Simulation summary

- ceria (CeO2), As_i: r2SCAN with HSE06 band edges + a polaron self-interaction correction (remark: a lower state may be missing; r2SCAN misplaces the host's 4f levels; the host's gap may be too narrow) (3+/2+) thermodynamic transition level above the valence band edge 2.88 eV, (3+/2+) thermodynamic transition level below the conduction band edge 0.75 eV
- breakdown of Mo(CH2CHCH2)(CO) already adsorbed on molybdenum (111) into Mo(CH2CHCH2)* and CO*: harmonic transition-state theory on r2SCAN+rVV10//rev-vdW-DF2 (remark: the same calculation in rev-vdW-DF2 missed its lab check on barriers; the saddle has no imaginary mode on a rigid slab) log10 k_f(200 °C) in s⁻¹ 12.4, log10 k_f(300 °C) in s⁻¹ 12.5, log10 k_f(400 °C) in s⁻¹ 12.5, log₁₀(k_−1/s⁻¹), reverse step, per site with θ = 1 for each reacting adsorbate, T = 300 °C 11.1